crystal; space group; observed; theory; bulk modulus [GPa]
zinc-blende AlP; F-43m, #216; bulk modulus = 95 GPa; DFT-PBE; 83
B₄SbAs₃; P-43m, #215; -; AM05; 128